Calculated properties

compound & case & theory & remark & log10 of the net rate per site in s⁻¹ at 150 °C, ignoring competing reactions & log10 of the net rate per site in s⁻¹ at 250 °C, ignoring competing reactions & log10 of the net rate per site in s⁻¹ at 350 °C, ignoring competing reactions \\
\hline
bare TiN(100) & reaction [C2F3O2]* + Ru(EtCp)2 → EtCp* + [C2F3O2]Ru(EtCp)* (Ru(EtCp)2 = bis(ethylcyclopentadienyl)ruthenium) at a full inhibitor layer of CF3COOH (bound by CF3COOH → C2O2F3* + ½ H2; 5.6 per nm²), 1.78 nm² cell, gas at 10 Pa & transition-state theory on r2SCAN+rVV10 & not checked against measurements; from a constrained structure, not a true saddle; the final products' energy is unknown; with estimated vibrations & -80.5 & -65.3 & -54.9 \\